First-principles data

| formula | space group | system | functional | calculated band gap Eg [eV] |
|---|---|---|---|---|
| (10-11)-oriented rhombohedral Sn₄SbP₂ surface | R-3m | 10.5 Å film | HSE06 | 0.00 |
| (001)-oriented monoclinic Cu₂Au₃ surface | C2/m | 8.9 Å film | PBEsol | 0.00 |